Calculated properties

Formula; Space group; Case; Functional; Remark; Result
wurtzite AlN; P63mc; Mg–Zn complex (MgAl–ZnAl), charge 0, spin 1, about Cs symmetry, nucleus: N with 3 Al at 1.92 to 1.93 Å and 1 Zn at 2.13 Å, 3.36 Å from the atom with the most spin; HSE06; -; "isotropic hyperfine parameter A_iso of ¹⁴N 7.57 MHz; ¹⁴N anisotropic hyperfine constant b (A∥ = a + 2b) 13.8 MHz; ¹⁴N NQCC 5.36 MHz; asymmetry parameter η 0.04; integrated spin magnetization in the atom's Voronoi volume 0.589 electrons; local s-channel spin population (PAW-sphere projection) 0.013 electrons"
wurtzite GaN; P63mc; Mg on Ga's site next to Zn on Ga's site, charge -1, spin 1/2, about C1 symmetry, nucleus: N with 2 Ga at 1.92 to 1.93 Å, 1 Zn at 2.06 Å and 1 Mg at 2.10 Å, with the most spin; r²SCAN on HSE06 geometries; in a test radical the isotropic part was over 25% off the all-electron value; "isotropic hyperfine parameter A_iso of ¹⁴N 30.2 MHz; ¹⁴N anisotropic hyperfine constant b (A∥ = a + 2b) 22.8 MHz"